When the antipolar Pbca phase of ZrO$_{2}$ with Al and Ta substituted on 6.25% and 6.25% of the cation sites, respectively (clamped to the polar phase's (001) plane at -2% biaxial strain, in its own lowest orientation, one quasi-random Zr28Al2Ta2O64 cell) is calculated with HSE06 on r2SCAN+rVV10 geometries (remark: not checked against measurements), the energy relative to the polar orthorhombic Pca2_1 film is 2.0 meV per formula unit.
When the band of the O-H stretch of hydrogen-bonded OH bonded to two Zn (one mode per cell) at the reacting site after the step O-H* + O-ZnEt* → (O)2Zn* + C2H6 (earlier: ZnEt2 binds at O-H and loses Et as C2H6) on amorphous InGaZnO$_{4}$ surface carrying 6.9 × 10¹⁴ OH/cm² (1.2 nm² cell) is calculated with rev-vdW-DF2 (remark: one small patch, and a learned potential made the glass; the product may have lower forms), the average length of the stretching bonds is 0.984 Å.
When the $\mathrm{Ge_{Zr}}$-$\mathrm{Si_{Zr}}$ associate in monoclinic ZrO$_{2}$ (P2$_{1}$/c) (charge -1, spin 1/2, about C1 symmetry, nucleus: Si with 4 O at 1.65 to 1.71 Å, part of the defect, 3.95 Å from the atom with the most spin) is calculated with DD-PBE0 on HSE06 geometries (remark: this charge is never the stable one), the ∫(ρ↑ − ρ↓) dV over the atom's Voronoi cell is 0.002 electrons.
When the $\mathrm{Fe_{Sn}}$ defect in rutile SnO$_{2}$ (charge +1, 3 unpaired electrons) is calculated with HSE06 (partly with r2SCAN force constants) + T-matrix (remark: not checked against measurements; the defect's scattering is probably a little low; a charged defect's resonance can depend on the cell's size; leaves out scattering by the defect's spin or reorientation; the change in the bonds probably reaches beyond the atoms calculated), the minimum resonant phonon-scattering frequency, sharp or broad, from the phase shifts δ(ω) is 4.7 THz.
When an O atom (bonded to 1 Ti at 1.99 Å and 2 Hf at 2.00 to 2.21 Å; 3.2 Å from the defect's centre; 1.9 Å into the monoclinic HfO2(001) from the electrode's outer plane) at C on O's site (1.5 Å outside the electrode's outer plane) in a stack of monoclinic HfO2(001) between Ti3AlC(001) electrodes is calculated with PBEsol ΔSCF on r2SCAN geometries (remark: atoms' shifts narrowly missed their lab check; one small model of the interface; atoms move off their sites; the stack's own moments are left out; the oxide's binding energies are probably too high), the O 1s BE (vs. E$_{F}$, calibrated to one measured line) is 530.76 eV.
When antimony diffusion by exchange with a vacancy in AuAl$_{2}$ (Fm$\bar{3}$m) (on Al's site, paired with a vacancy of Al) is calculated with PBEsol on r2SCAN geometries (remark: not checked against measurements; activation energies built on it missed their lab check), the E$_{m}$ (3D) is 1.08 eV and the energy of the highest solute–vacancy exchange transition state above the lowest-energy solute–vacancy pair is 1.08 eV.
We ran PBEsol on HSE06 geometries on Fe on Ga's site next to P on N's site in wurtzite GaN (P63mc) (charge +1, spin 2, about C3v symmetry, nucleus: N with 1 Fe at 1.91 Å and 3 Ga at 1.96 to 1.98 Å, 1.91 Å from the atom with the most spin, mean of 3 alike) (remark: may be spin-contaminated) and found that its isotropic ¹⁴N hfcc is 3.26 MHz, its ¹⁴N dipolar HFCC A$_{dip}$ (A∥ = A$_{iso}$ + 2A_dip) is 0.79 MHz, its quadrupolar coupling constant C$_{Q}$ for nitrogen-14 is 0.63 MHz and its ∫(ρ↑ − ρ↓) dV over the atom's Voronoi cell is 0.172 electrons.
When a Nb adatom on Cu(100) is calculated with RPBE (remark: the same calculation in r2SCAN+rVV10 missed its lab check on metal adatoms), the E$_{ad}$, free-atom reference (negative for exothermic adsorption) is -3.222 eV.
When the $\mathrm{Al_{Y}}$-$\mathrm{Ge_{Y}}$ associate in cubic Y$_{2}$O$_{3}$ (charge +1, on the Y site with 6 O at 2.28 Å and the Y site with 6 O at 2.25 to 2.33 Å) is calculated with r²SCAN, the Bader partial charge q on one oxygen atom lying 3.8 Å from the defect center is -1.41 e, the Bader partial charge q on one yttrium atom lying 4.3 Å from the defect center is 2.22 e, the average Bader charge of 2 Y atoms 4.6 Å from the defect center is 2.20 e and the average Bader charge of 2 Y atoms 5.2 Å from the defect center is 2.20 e.
When an ordered monolayer of the amine C4H11N (R-NH2 → RNH2*, R = butyl) on bare CoSi2(111), ending in a Si-Co-Si trilayer (4.1 molecules per nm², 2 per cell) is calculated with rev-vdW-DF2 (remark: this kind of calculation missed its lab check; such changes were mostly too negative; not every molecule is bonded to the surface), the coating-induced work function change is -2.35 eV.
We ran HSE06 on a Ge vacancy near the Al$_{2}$O$_{3}$/Ge(001) interface (4.7 Å into the Ge from interface 1, the upper (001) face of Ge against Al2O3, at a site bonded to 4 Ge) (remark: one site in one model; one charge is only metastable; not converged with the cell's size; this method missed its lab check) and found that its vertical transition level relative to the Ge valence band maximum, q = +1 → 0 is -0.19 eV, its structural relaxation energy after vertical charging, q = +1 to q = 0 is 0.17 eV and its ΔQ (+1/0) is 4.0 amu^½ Å.
When the $\mathrm{S_{O}}$-$\mathrm{Vac_{Si}}$ associate in low quartz (SiO$_{2}$) (charge 0, C1 symmetry, local vibrational mode: the 2nd highest of 2, mostly of atoms other than the defect's S, in a phonon gap) is calculated with r²SCAN (remark: its lab check passed, but had no case like this; the defect's name may not fit its relaxed structure), the harmonic vibrational frequency is 923 1/cm and the ω$_{harm}$ (³²S → ³⁴S at the defect S atom) is 921 1/cm.
When an O atom (of a hydroxyl; neighbours Ga at 1.88 Å (which has 5 O), Ga at 1.95 Å (4 O); H at 0.993 Å; 0.99 Å from the defect) at an O vacancy with two H 4.0 and 5.8 Å away (charge +2; as one H on metal and a hydroxyl; the missing O was bonded to 3 Ga; the metals nearest to the vacant site are Ga at 2.1 Å, Ga at 2.2 Å, Ga at 2.6 Å, Ga at 2.8 Å and Ga at 3.0 Å) in amorphous In-Ga oxide (In:Ga = 1:5) is calculated with LAK on r2SCAN geometries (remark: such values missed their lab check; a learned potential made the glass; includes a lasting rearrangement of the glass; the sign means little, as η is near 1), the ¹⁷O quadrupole coupling constant (C_Q) is -4.88 MHz and the asymmetry parameter of the nuclear quadrupole interaction is 0.99.
When Mg_6 adsorbed on pristine β-Si$_{3}$N$_{4}$(0001) (lowest form found, unreacted with the surface) is calculated with rev-vdW-DF2 (remark: the same calculation in r2SCAN+rVV10 missed its lab check; the surface is metastable, as it has a lower form; the flat form isn't level), the per-atom energy with the bulk metal as zero is -1.34 eV, the average energy per atom needed to remove all atoms of the cluster from the surface to vacuum as free atoms is 2.71 eV, the E$_{frag}$ (4 + 2 atoms, fragments adsorbed) is -1.47 eV and the E$_{frag}$ (3 + 3 atoms, fragments adsorbed) is -1.30 eV.
We ran rev-vdW-DF2//r2SCAN+rVV10 on the etch step (*Si)2SiF2 + Cl2(g) → (*Si)SiClF2 + *SiCl (Cl2 breaking the Si-Si back bond; once the site has reacted with 1 F2) on F/Si(100)-(2×1) with F-Si-Si-F dimers (1.18 nm² cell) (remark: r2SCAN+rVV10 missed its lab check on barriers; a lower path may exist; for an etchant aimed at that atom, though a free one may go elsewhere) and found that its barrier height ΔE‡ above the adsorbed pre-reaction complex is 0.46 eV, its transition-state energy minus the sum of the isolated reactant energies is 0.26 eV and its effective barrier (largest energy rise from an earlier to a later state along the pathway) is 0.46 eV.
We ran PBE0-D3(BJ)//ωB97X-D3(BJ) on the gas-phase dissociative electron attachment e⁻ + CoCp(CO)(SMe2) → Co(CO)(SMe2) + Cp⁻ (remark: not checked against measurements; the double hybrid and the other functionals disagree; a ground state's spin is unsure) and found that its thermodynamic threshold energy at 0 K is 1.30 eV.